First-principles data

Within r²SCAN, a Zn atom (bonded to 4 O; 2.81 Å from the defect) at interstitial H (charge -1; as H on metal; nearest metals Zn at 1.9 Å, In at 1.9 Å, Ga at 2.6 Å, In at 2.8 Å and Zn at 2.8 Å) in a-In–Ga–Zn–O with cation ratio In:Ga:Zn = 1:3:2 (remark: not checked against measurements; a learned potential made the glass; usually not the lowest form at this charge; includes a lasting rearrangement of the glass; without the cell's charged background, about 0.2 eV higher per unit of positive charge; with the core hole its sign may differ) is found to have a Zn 1s binding energy shift without final-state effects, relative to the Zn average in the defect-free film of -0.06 eV and an initial-state zinc 1s core-electron binding energy minus that of the same atom without the defect of -0.05 eV.

Within r²SCAN, a Zn atom (bonded to 3 O; 3.95 Å from the defect) at an O vacancy (charge +2; the missing O was bonded to 2 Ga and 1 Zn; nearest metals Ga at 1.7 Å, Zn at 1.9 Å, Ga at 1.9 Å, Zn at 3.3 Å and In at 3.3 Å) in amorphous In-Ga-Zn oxide (In:Ga:Zn = 1:1:2) (remark: not checked against measurements; a learned potential made the glass; the structure isn't a minimum in HSE06; includes a lasting rearrangement of the glass; without the cell's charged background, about 0.2 eV higher per unit of positive charge; with the core hole its sign may differ) is found to have a Zn 1s binding energy shift without final-state effects, relative to the Zn average in the defect-free film of 0.58 eV and an initial-state zinc 1s core-electron binding energy minus that of the same atom without the defect of 0.11 eV.

A Zn atom (bonded to 4 O; 3.71 Å from the defect) at interstitial H (charge +1; as a hydroxyl; nearest metals Ga at 2.4 Å, Zn at 2.5 Å, Ga at 2.7 Å, Ga at 2.8 Å and Zn at 2.8 Å) in amorphous GaZnO_x (Ga/Zn = 2/1) was studied in r²SCAN (remark: not checked against measurements; a learned potential made the glass; without the cell's charged background, about 0.2 eV higher per unit of positive charge; with the core hole its sign may differ), where its Zn 1s binding energy shift without final-state effects, relative to the Zn average in the defect-free film equals 0.23 eV and its initial-state zinc 1s core-electron binding energy minus that of the same atom without the defect equals 0.10 eV.

A Zn atom (bonded to 5 O; 3.84 Å from the defect) at an O vacancy holding one H (charge -1; as H on metal; the missing O was bonded to 1 In and 2 Ga; nearest metals Ga at 1.5 Å, In at 1.6 Å, Ga at 2.3 Å, Ga at 3.3 Å and Zn at 3.6 Å) in a-In–Ga–Zn–O with cation ratio In:Ga:Zn = 1:4:1 was studied in r²SCAN (remark: not checked against measurements; a learned potential made the glass; metals trap two of the electrons, and in HSE06 such forms are almost never as stable as charge +1; without the cell's charged background, about 0.2 eV higher per unit of positive charge; with the core hole its sign may differ), where its Zn 1s binding energy shift without final-state effects, relative to the Zn average in the defect-free film equals -0.21 eV and its initial-state zinc 1s core-electron binding energy minus that of the same atom without the defect equals 0.01 eV.

A Zn atom (bonded to 4 O; 3.08 Å from the defect) at interstitial H (charge -1; as H on metal; nearest metals Zn at 1.8 Å, In at 1.9 Å, Zn at 3.0 Å, Zn at 3.1 Å and In at 3.2 Å) in a-In–Ga–Zn–O with cation ratio In:Ga:Zn = 4:2:3 was studied in r²SCAN (remark: not checked against measurements; a learned potential made the glass; usually not the lowest form at this charge; without the cell's charged background, about 0.2 eV higher per unit of positive charge; with the core hole its sign may differ), where its Zn 1s binding energy shift without final-state effects, relative to the Zn average in the defect-free film equals -0.32 eV and its initial-state zinc 1s core-electron binding energy minus that of the same atom without the defect equals -0.14 eV.

Within r²SCAN, a Zn atom (bonded to 4 O; 2.56 Å from the defect) at interstitial H (charge -1; as a hydroxyl; nearest metals Zn at 2.4 Å, Zn at 2.6 Å, In at 2.7 Å, In at 2.7 Å and Zn at 2.8 Å) in a-In–Ga–Zn–O with cation ratio In:Ga:Zn = 2:1:3 (remark: not checked against measurements; a learned potential made the glass; it may ionize in a larger cell; metals trap two of the electrons, and in HSE06 such forms are almost never as stable as charge +1; includes a lasting rearrangement of the glass; without the cell's charged background, about 0.2 eV higher per unit of positive charge; with the core hole its sign may differ) is found to have a Zn 1s binding energy shift without final-state effects, relative to the Zn average in the defect-free film of 0.52 eV and an initial-state zinc 1s core-electron binding energy minus that of the same atom without the defect of 0.20 eV.

Within r²SCAN, a Zn atom (bonded to 4 O; 2.73 Å from the defect) at interstitial H (charge +1; as a hydroxyl; nearest metals Ga at 2.4 Å, In at 2.6 Å, In at 2.6 Å, Zn at 2.7 Å and Zn at 2.9 Å) in a-In–Ga–Zn–O with cation ratio In:Ga:Zn = 1:3:6 (remark: not checked against measurements; a learned potential made the glass; without the cell's charged background, about 0.2 eV higher per unit of positive charge; with the core hole its sign may differ) is found to have a Zn 1s binding energy shift without final-state effects, relative to the Zn average in the defect-free film of 0.41 eV and an initial-state zinc 1s core-electron binding energy minus that of the same atom without the defect of 0.37 eV.

Within r²SCAN, a Zn atom (bonded to 4 O; 3.88 Å from the defect) at interstitial H (charge +1; as a hydroxyl; nearest metals Zn at 2.3 Å, Zn at 2.3 Å, Zn at 2.6 Å, Zn at 2.6 Å and In at 2.8 Å) in InGaZnO4 in the amorphous phase (remark: not checked against measurements; a learned potential made the glass; without the cell's charged background, about 0.2 eV higher per unit of positive charge; with the core hole its sign may differ) is found to have a Zn 1s binding energy shift without final-state effects, relative to the Zn average in the defect-free film of 0.40 eV and an initial-state zinc 1s core-electron binding energy minus that of the same atom without the defect of -0.04 eV.

Within r²SCAN, a Zn atom (bonded to 5 O; 3.64 Å from the defect) at an O vacancy holding one H (charge -1; as H on metal; the missing O was bonded to 4 Zn; nearest metals Zn at 1.9 Å, Zn at 2.1 Å, Zn at 2.1 Å, Zn at 2.8 Å and Zn at 3.0 Å) in amorphous In-Ga-Zn oxide (In:Ga:Zn = 1:1:4) (remark: not checked against measurements; a learned potential made the glass; it may ionize in a larger cell; metals trap two of the electrons, and in HSE06 such forms are almost never as stable as charge +1; without the cell's charged background, about 0.2 eV higher per unit of positive charge; with the core hole its sign may differ) is found to have a Zn 1s binding energy shift without final-state effects, relative to the Zn average in the defect-free film of 0.23 eV and an initial-state zinc 1s core-electron binding energy minus that of the same atom without the defect of 0.05 eV.

Within r²SCAN, a Zn atom (bonded to 4 O; 3.70 Å from the defect) at an O vacancy holding two H (charge +2; as one H on metal and a hydroxyl; the missing O was bonded to 2 In and 1 Zn; nearest metals Zn at 1.9 Å, In at 2.0 Å, In at 2.3 Å, In at 3.2 Å and In at 3.4 Å) in amorphous InZnO_x (In/Zn = 1/1) (remark: not checked against measurements; a learned potential made the glass; without the cell's charged background, about 0.2 eV higher per unit of positive charge; with the core hole its sign may differ) is found to have a Zn 1s binding energy shift without final-state effects, relative to the Zn average in the defect-free film of -0.09 eV and an initial-state zinc 1s core-electron binding energy minus that of the same atom without the defect of 0.01 eV.

Within r²SCAN, a Zn atom (bonded to 4 O; to 5 O without the defect; 2.43 Å from the defect) at an O vacancy holding one H (charge +1; as H on metal; the missing O was bonded to 3 In and 1 Zn; nearest metals In at 2.1 Å, In at 2.2 Å, Zn at 2.4 Å, In at 2.8 Å and In at 3.4 Å) in a-In–Ga–Zn–O with cation ratio In:Ga:Zn = 10:1:1 (remark: not checked against measurements; a learned potential made the glass; without the cell's charged background, about 0.2 eV higher per unit of positive charge; with the core hole its sign may differ) is found to have a Zn 1s binding energy shift without final-state effects, relative to the Zn average in the defect-free film of 0.47 eV and an initial-state zinc 1s core-electron binding energy minus that of the same atom without the defect of 0.50 eV.

Within r²SCAN, a Zn atom (bonded to 3 O; 2.88 Å from the defect) at an O vacancy (charge 0; the missing O was bonded to 1 In, 1 Ga and 1 Zn; nearest metals Zn at 1.7 Å, In at 1.8 Å, Ga at 2.4 Å, Zn at 2.9 Å and In at 3.2 Å) in a-In–Ga–Zn–O with cation ratio In:Ga:Zn = 2:1:2 (remark: not checked against measurements; a learned potential made the glass; with the core hole its sign may differ) is found to have a Zn 1s binding energy shift without final-state effects, relative to the Zn average in the defect-free film of 0.21 eV and an initial-state zinc 1s core-electron binding energy minus that of the same atom without the defect of -0.05 eV.

Within r²SCAN, a Zn atom (bonded to 5 O; to 4 O without the defect; 2.59 Å from the defect) at interstitial H (charge -1; as a hydroxyl; nearest metals Zn at 2.3 Å, Zn at 2.6 Å, Zn at 2.6 Å, Zn at 2.6 Å and Zn at 2.7 Å) in amorphous InZnO_x (In/Zn = 1/2) (remark: not checked against measurements; a learned potential made the glass; it may ionize in a larger cell; metals trap two of the electrons, and in HSE06 such forms are almost never as stable as charge +1; without the cell's charged background, about 0.2 eV higher per unit of positive charge; with the core hole its sign may differ) is found to have a Zn 1s binding energy shift without final-state effects, relative to the Zn average in the defect-free film of -0.10 eV and an initial-state zinc 1s core-electron binding energy minus that of the same atom without the defect of -0.30 eV.

A Zn atom (with a share of the trapped electrons; neighbours O at 1.94, 2.08 and 2.14 Å; nearest metal Zn at 2.49 Å; 3.65 Å from the defect) at interstitial H (charge -1; as a hydroxyl; nearest metals Zn at 2.5 Å, Ga at 2.6 Å, Zn at 2.6 Å, Zn at 2.6 Å and Zn at 2.6 Å) in amorphous Ga-Zn oxide (Ga:Zn = 1:1) was studied in r²SCAN (remark: not checked against measurements; a learned potential made the glass; it may ionize in a larger cell; metals trap two of the electrons, and in HSE06 such forms are almost never as stable as charge +1; includes a lasting rearrangement of the glass; without the cell's charged background, about 0.2 eV higher per unit of positive charge; with the core hole its sign may differ), where its Zn 1s binding energy shift without final-state effects, relative to the Zn average in the defect-free film equals 0.07 eV and its initial-state zinc 1s core-electron binding energy minus that of the same atom without the defect equals -0.63 eV.

Within r²SCAN, a Zn atom (bonded to 5 O; 2.34 Å from the defect) at interstitial H (charge +1; as a hydroxyl; nearest metals Zn at 2.3 Å, Zn at 2.3 Å, In at 2.6 Å, Ga at 2.8 Å and In at 3.0 Å) in a-In–Ga–Zn–O with cation ratio In:Ga:Zn = 2:1:1 (remark: not checked against measurements; a learned potential made the glass; without the cell's charged background, about 0.2 eV higher per unit of positive charge; with the core hole its sign may differ) is found to have a Zn 1s binding energy shift without final-state effects, relative to the Zn average in the defect-free film of 0.18 eV and an initial-state zinc 1s core-electron binding energy minus that of the same atom without the defect of 0.01 eV.

Within r²SCAN, a Zn atom (bonded to 4 O; 2.94 Å from the defect) at interstitial H (charge -1; as H on metal; nearest metals Zn at 1.6 Å, Zn at 1.7 Å, Zn at 2.9 Å, In at 2.9 Å and Ga at 3.0 Å) in a-In–Ga–Zn–O with cation ratio In:Ga:Zn = 5:1:3 (remark: not checked against measurements; a learned potential made the glass; usually not the lowest form at this charge; without the cell's charged background, about 0.2 eV higher per unit of positive charge; with the core hole its sign may differ) is found to have a Zn 1s binding energy shift without final-state effects, relative to the Zn average in the defect-free film of -0.38 eV and an initial-state zinc 1s core-electron binding energy minus that of the same atom without the defect of 0.02 eV.